Computed values

PbSiGe2 in Ima2, C2 configuration
functional: PBE
remark: doubtful: it includes the strain energy of another functional's geometry
ΔE vs. P-4m2 order: 9.396 meV per atom